compound; case; theory; remark; energy of the transition state relative to the neutral dangling bond alone and H2S in the gas [eV]
Si dangling bond back-bonded to two Si and one O near the interface of the HfO2/SiO2/Si(001) stack; 0.6 Å into the Si from interface 1, the upper (001) face of Si against SiO2, total charge 0, reaction: Si• + H2S → Si-SH + H; r2SCAN+rVV10; "one path at one site in one model; the released atom ends up bonded, not free; more than one step, with one saddle converged; not checked against measurements"; 0.64